Calculated properties

- the third transition state in the aqueous cleavage of the Si-N bond of SiF3-N(SiH3)2 (a cluster model of silicon nitride) by water, 6 further explicit waters, in pure water, associative path; at this point: H transfer: B3LYP-D4/C-PCM Si-N bond distance (bond to the leaving group) 1.823 Å, absolute value of the imaginary frequency 931 cm-1
- amorphous oxide of In and Zn in the atomic ratio 2:1, O atom (bonded to 2 In and 1 Zn; 2.98 Å from the defect) at an O vacancy holding one H (charge -1; as H on metal; the missing O was bonded to 4 In; nearest metals In at 1.7 Å, In at 2.4 Å, In at 2.5 Å, In at 2.5 Å and Zn at 2.8 Å): HSE06 on r2SCAN geometries (remark: such values missed their lab check; a learned potential made the glass; it may ionize in a larger cell; metals trap two of the electrons, and in HSE06 such forms are almost never as stable as charge +1; includes a lasting rearrangement of the glass) ¹⁷O quadrupole coupling C_Q (eQV_zz/h) 4.97 MHz